First-principles data

Crystal & Case & Theory & Remark & Result \\
\hline
the reaction CH3OH* → CH2OH* + H* on Ru(10-15) precovered with 1.2 dmbd per nm² & 1.69 nm² cell, dmbd: 2,3-dimethylbutadiene & harmonic transition-state theory on rev-vdW-DF2 & this method missed its lab check on clean surfaces' barriers; any barrier to entering the layer is left out & log10 of the reactive sticking probability at 300 °C, assuming no blocking by the layer 0.0 \\
MoF6* dissociation into MoF5* and F* on Si-terminated Mo3Si(110) with 17.7 preadsorbed Mo atoms per nm² & slab cell with a surface area of 1.35 nm² & harmonic transition-state theory on r²SCAN+rVV10//rev-vdW-DF2 & the same calculation in rev-vdW-DF2 missed its lab check on clean surfaces' barriers; no saddle, as the path falls straight to the products; may be too fast, as any rise to the separated fragments isn't counted & log10 of the reactive uptake coefficient per gas-surface collision at T = 300 °C 0.0 \\